At the rev-vdW-DF2 level, HfCp2Cl2 adsorbed on bare Ru(0001) (coverage 0.99 per nm², intact) (remark: at best metastable, as a reacted form is lower in r2SCAN+rVV10) shows a shortest bond from adsorbate Hf to surface Ru of 2.87 Å.